Simulation summary

| formula | system | method | remark | result |
|---|---|---|---|---|
| non-crystalline InGaZnO4 formed by cooling at 3 kelvin per picosecond | O atom (bonded to 1 In, 1 Ga and 1 Zn; 3.51 Å from the defect) at interstitial H (charge -1; as a hydroxyl; nearest metals Ga at 2.6 Å, Ga at 2.6 Å, Zn at 3.1 Å, Zn at 3.1 Å and Zn at 3.2 Å) | r2SCAN | such values missed their lab check; a learned potential made the glass; metals trap two of the electrons, and in HSE06 such forms are almost never as stable as charge +1; includes a lasting rearrangement of the glass | ¹⁷O quadrupolar coupling constant C_Q -2.27 MHz; ηQ 0.60 |
| amorphous In-Ga-Zn oxide (In:Ga:Zn = 1:2:1) | O atom (bonded to 1 In and 2 Ga at 1.85 to 2.14 Å), defect-free, quenched sample 1 | r2SCAN | such values missed their lab check; a learned potential made the glass | ¹⁷O quadrupolar coupling constant C_Q 6.15 MHz; ηQ 0.36 |
| In-Ga-Zn oxide (amorphous, 1:3:6 metal atomic ratio) | O atom (bonded to 2 Ga and 1 Zn; 3.77 Å from the defect) at interstitial H (charge -1; as a hydroxyl; nearest metals Ga at 2.3 Å, Zn at 2.4 Å, Zn at 2.7 Å, Zn at 2.8 Å and In at 3.0 Å) | r2SCAN | such values missed their lab check; a learned potential made the glass; metals trap two of the electrons, and in HSE06 such forms are almost never as stable as charge +1 | ¹⁷O quadrupolar coupling constant C_Q 5.27 MHz; ηQ 0.53 |
| In-Ga-Zn oxide (amorphous, 2:1:1 metal atomic ratio) | O atom (bonded to 3 In and 1 Zn; 2.73 Å from the defect) at interstitial H (charge -1; as a hydroxyl; nearest metals In at 2.5 Å, Zn at 2.5 Å, In at 2.6 Å, In at 2.6 Å and Zn at 2.7 Å) | HSE06 on r2SCAN geometries | such values missed their lab check; a learned potential made the glass; metals trap two of the electrons, and in HSE06 such forms are almost never as stable as charge +1 | ¹⁷O quadrupolar coupling constant C_Q 2.55 MHz |